Computed values

[rMS-RPBEl] Ta₄NbC₄ (space group #87), (001) facet, 8.9 Å film (remark: doubtful): D(E) averaged from about 0.2 eV below to about 0.2 eV above EF = 0.399 states/eV per atom